- KBr [Fm-3m, No. 225], in the KCl lattice: PBE one-third of the trace of the high-frequency dielectric tensor 2.688, n_avg (long-wavelength limit, mean over directions) 1.640, optical anisotropy Δn (n_e − n_o) 0.000 [lab value: unstrained KBr (Fm-3m): refractive index = 1.5898 (at 404.656 nm, 295.15 K); unstrained KBr (rock-salt, Fm-3m): electronic permittivity = 2.33 (square of optical refractive index)]
- Sc2GaN3 [P-3m1, No. 164]: PBE one-third of the trace of the high-frequency dielectric tensor 9.602, n_avg (long-wavelength limit, mean over directions) 3.099
- Al4As3Sb [Pmm2, No. 25]: PBEsol (remark: doubtful) one-third of the trace of the high-frequency dielectric tensor 10.46, n_avg (long-wavelength limit, mean over directions) 3.235
- Au3NbSe4 [P-43m]: r2SCAN (remark: doubtful) one-third of the trace of the high-frequency dielectric tensor 7.851
- rock-salt CaSe [Fm-3m, No. 225]: r2SCAN one-third of the trace of the high-frequency dielectric tensor 5.080, n_avg (long-wavelength limit, mean over directions) 2.254, optical anisotropy Δn (n_e − n_o) 0.000 [lab value: electronic permittivity = 5.1 (rock-salt), refractive index = 2.274 (B1, at 589 nm)]
- MgZn3O4 [P3m1, No. 156], -3% [0001] uniaxial strain, lateral dimensions fixed: PBEsol (remark: doubtful) one-third of the trace of the high-frequency dielectric tensor 4.357, n_avg (long-wavelength limit, mean over directions) 2.087
- Janus SnSSe [P3m1], -2.4% biaxial strain in the (0001) plane: r²SCAN+D3(BJ) one-third of the trace of the high-frequency dielectric tensor 8.524
- Zn4S2SeTe [Pmm2], -3% biaxial strain in the (010) plane: PBEsol (remark: doubtful) one-third of the trace of the high-frequency dielectric tensor 7.355, n_avg (long-wavelength limit, mean over directions) 2.712
- HfZrO4 [P-4m2, No. 115], +1.5% isotropic strain within the (001) plane: PBE one-third of the trace of the high-frequency dielectric tensor 5.258
- TiSnS4 [I-4, No. 82], uniaxial [001] strain of +1.5%: LDA (remark: doubtful) one-third of the trace of the high-frequency dielectric tensor 8.326
- CsSr2AsI2 [P-6m2, No. 187]: PBE (remark: doubtful) one-third of the trace of the high-frequency dielectric tensor 5.316, n_avg (long-wavelength limit, mean over directions) 2.306
- ZrSiC2 [R3m]: PBEsol (remark: doubtful) one-third of the trace of the high-frequency dielectric tensor 14.77, n_avg (long-wavelength limit, mean over directions) 3.843
- Rb2AgInCl6 double perovskite, in the Cs2AgInCl6 lattice: PBEsol (remark: doubtful) one-third of the trace of the high-frequency dielectric tensor 3.795, n_avg (long-wavelength limit, mean over directions) 1.948
- CaCN2 [R-3m, No. 166], uniaxial [11-20] strain of +2.4%: PBEsol one-third of the trace of the high-frequency dielectric tensor 3.362, n_avg (long-wavelength limit, mean over directions) 1.834
- MgO [Fm-3m], +3% biaxial strain in the (111) plane, other dimensions held: LDA one-third of the trace of the high-frequency dielectric tensor 3.261, n_avg (long-wavelength limit, mean over directions) 1.806, optical anisotropy Δn (n_e − n_o) -0.013 [lab value: unstrained MgO (Fm-3m): refractive index = 1.736 (mean index); unstrained MgO (rocksalt, Fm-3m): electronic permittivity = 2.94]
- Sn2SiGeO8 [Immm], +2% biaxial strain in the (001) plane: PBE (remark: doubtful) one-third of the trace of the high-frequency dielectric tensor 4.839, n_avg (long-wavelength limit, mean over directions) 2.200